Calculated properties

monoclinic HfO2 (space group P21/c), (Ta_{Hf}–Lu_{Hf}) defect complex, charge +1, spin 1/2, about C1 symmetry, nucleus: O with 3 Hf at 2.06 to 2.16 Å, 2.65 Å from the atom with the most spin by hybrid DFT (HSE06) (remark: the sign means little, as η is near 1) -> quadrupolar coupling constant χ of oxygen-17 -1.03 MHz, asymmetry parameter η 1